Simulation summary

According to r2SCAN+rVV10, CsC6 [R-3m] has a net magnetization of 0.00 μB per atom.

According to DFT-r2SCAN, barium lanthanum copper telluride (BaLaCuTe3) [Cmcm] has a net magnetization of 0.00 μB per atom.

According to DFT-r2SCAN, intermetallic Sr3Ca3RhPd2 [P-62m] has a net magnetization of 0.00 μB per atom.

According to DFT-r2SCAN, intermetallic Cs2Pd3 [R-3m] has a net magnetization of 0.00 μB per atom.

According to r2SCAN+rVV10, NaBiTeS [F-43m] has a net magnetization of 0.00 μB per atom.

According to r2SCAN+rVV10, NaSbO2(OH)2 [C2/m] has a net magnetization of 0.00 μB per atom.

At the DFT-r2SCAN level, NaCa5GeAsO2 [Pmma] shows a net magnetization of 0.00 μB per atom.

At the DFT-r2SCAN level, magnesium zinc manganese oxide (Mg20Zn7Mn8O35) [R-3] (remark: the magnetic order is undecided) shows a net magnetization of 0.00 μB per atom.

According to DFT-r2SCAN, Zr8ON8 [P3m1] has a net magnetization of 0.00 μB per atom.

At the DFT-r2SCAN level, iron titanium silicide (Fe2TiSi) [Cm] shows a net magnetization of 0.79 μB per atom.

At the DFT-PBEsol level, lithium zirconium iridium silicide (LiZrIrSi) [F-43m] shows a net magnetization of 0.00 μB per atom.

According to r2SCAN+rVV10, Ni11Ge2Se4 [P4mm] (remark: the magnetic order is undecided) has a net magnetization of 0.00 μB per atom.

According to DFT-r2SCAN, Fe2As (diiron arsenide) [Amm2] has a net magnetization of 0.00 μB per atom.

At the DFT-r2SCAN level, Hf6C5H [C2/m] shows a net magnetization of 0.00 μB per atom.

At the r2SCAN+rVV10 level, LaDyO2Cl2 [Pmma] (remark: 4f moments left out) shows a net magnetization of 0.00 μB per atom.

At the r2SCAN+rVV10 level, CoSiTe [Pbca] shows a net magnetization of 0.00 μB per atom.

At the DFT-r2SCAN level, intermetallic Ca4Mg49Al6 [P321] shows a net magnetization of 0.00 μB per atom.

According to DFT-r2SCAN, intermetallic Fe5Pd [Cmmm] has a net magnetization of 2.43 μB per atom.

According to r2SCAN+rVV10, CuVO2(OH)2 [C2/c] has a net magnetization of 0.00 μB per atom.

At the DFT-r2SCAN level, copper cadmium indium sulfide (Cu2Cd5InS8) [Pm] (remark: the magnetic order is undecided) shows a net magnetization of 0.04 μB per atom.

At the DFT-r2SCAN level, Ni3Ga2Ge [P63/mmc] shows a net magnetization of 0.00 μB per atom.

According to DFT-r2SCAN, intermetallic Co2NiCuAl6 [P3m1] has a net magnetization of 0.00 μB per atom.

According to r2SCAN+U+rVV10, magnesium molybdenum fluoride (MgMo3F20) [C2/m] has a net magnetization of 0.00 μB per atom.

According to DFT-r2SCAN, manganese nitride (Mn3N) [Pmma] has a net magnetization of 0.04 μB per atom.

According to DFT-r2SCAN, scandium nickel arsenide (Sc2NiAs) [Pmc21] has a net magnetization of 0.00 μB per atom.

According to DFT-r2SCAN, CaBeAlPN4 [P31] has a net magnetization of 0.00 μB per atom.

According to DFT-r2SCAN, intermetallic KAuIn3Pb [Cmcm] has a net magnetization of 0.00 μB per atom.

According to DFT-r2SCAN, beryllium tin oxide (Be2SnO4) [R-3] has a net magnetization of 0.00 μB per atom.

At the r2SCAN+rVV10 level, Ce4Sn3 [I-43d] (remark: the magnetic order is undecided) shows a net magnetization of 0.00 μB per atom.

According to DFT-HSE06, Bi8In3RuTa4O27F [P1] has a net magnetization of 0.00 μB per atom.

According to r2SCAN+rVV10, Sr2Ag2SeSF2 [P4mm] has a net magnetization of 0.00 μB per atom.

At the r2SCAN+U level, Y7Cu16TaO32 [P1] (remark: the magnetic order is undecided) shows a net magnetization of 0.04 μB per atom.